GGA-PBEsol run on Mo(110), with half a layer of O in threefold hollows (2×1), band of the twist of NH2 bonded to Mo and N (mixed with the rock of NH2 bonded to Mo and N; one mode per cell) at the reacting site after the step N2H4 → NHNH2* + H* (N2H4 dissociates at a bond to H), 1.1 nm² cell (remark: not checked against measurements; the product may have lower forms) finished: integrated IR absorption intensity per cell, polarised along the surface normal = 0.0 km/mol
rev-vdW-DF2 run on α-cristobalite SiO2(101) slab bearing 4.9 single silanols (≡Si-OH) per square nanometer of surface, band of the O-H stretch of hydrogen-bonded OH bonded to Si (one mode per cell) at the reacting site before the step O-MoCl4* + N2H4 → O-MoCl3(NHNH2)* + HCl (earlier: MoCl5 binds at O-H and loses Cl as HCl), 1.6 nm² cell (remark: not checked against measurements) finished: integrated IR absorption intensity per cell, polarised along the surface normal = 73 km/mol
GGA-PBEsol run on clean monoclinic HfO2(-111) surface, band of the rock of CH3 bonded to Si (mixed with the antisymmetric Si-C stretch of CH3 bonded to Si; the 3rd highest in wavenumber of 3 such; one mode per cell) at the reacting site after the step SiMe2(NMe2)2 → SiMe2(NMe2)* + NMe2*, 1.3 nm² cell (remark: not checked against measurements; the product may have lower forms; rough, from few k-points) finished: integrated IR absorption intensity per cell, summed over both in-plane polarisations = 6.7 km/mol
GGA-PBEsol run on amorphous Si3N4 slab bearing 4.3 NH2 and 4.3 NH per square nanometer of surface, band of the antisymmetric N-H stretch of weakly hydrogen-bonded NH2 bonded to Si (one mode per cell) at the reacting site after the step N-H* + Hf(NMe2)4 → N-Hf(NMe2)3* + HNMe2, 1.2 nm² cell (remark: not checked against measurements; one small patch, and a learned potential made the glass; the product may have lower forms) finished: integrated IR absorption intensity per cell, polarised along the surface normal = 1.4 km/mol
GGA-PBEsol run on Si(001)-(2×1) surface terminated with hydrogen except at the reaction site, band of the Ge-H stretch of GeH bonded to Ge and two Si (one mode per cell) at the reacting site after the step Ge2H6(g) → Ge2H5* + H* (at the two atoms of one dimer (bare Ge and bare Ge)), 2.4 nm² cell (remark: not checked against measurements; the product may have lower forms) finished: integrated IR absorption intensity per cell, polarised along the surface normal = 15 km/mol
rev-vdW-DF2 run on a-InGaZnO4 surface at a coverage of 6.9 OH/nm², band of the symmetric Si-O stretch of O bonded to C and Si (mixed with the O-C stretch of CH2 bonded to C and O; Ga-O stretch of O bonded to Ga and Si; one mode per cell) at the reacting site after the step O-H* + Si(OEt)4 → O-Si(OEt)3* + EtOH, 1.2 nm² cell (remark: not checked against measurements; one small patch, and a learned potential made the glass; the product may have lower forms) finished: integrated IR absorption intensity per cell, polarised along the surface normal = 0.6 km/mol
r2SCAN+rVV10 run on pristine Ru(0001) slab, band of the symmetric C-H stretch of CH3 bonded to three Ru (one mode per cell) at the reacting site after the step OMe* → O* + CH3* (earlier: OMe is adsorbed alone), 1.0 nm² cell (remark: not checked against measurements; the product may have lower forms) finished: integrated IR absorption intensity per cell, polarised along the surface normal = 0.1 km/mol
GGA-PBEsol run on otherwise H-terminated Si0.75Ge0.25(001)-(2×1), band of the rock of SiH3 bonded to Si (mixed with the motion of the slab's own bonds; 4 modes per cell) at the reacting site after the step Si2H6(g) → SiH3* + SiH3* (at the two atoms of one dimer (bare Si and bare Si)), 2.4 nm² cell (remark: not checked against measurements; the product may have lower forms) finished: integrated IR absorption intensity per cell, polarised along the surface normal = 0.8 km/mol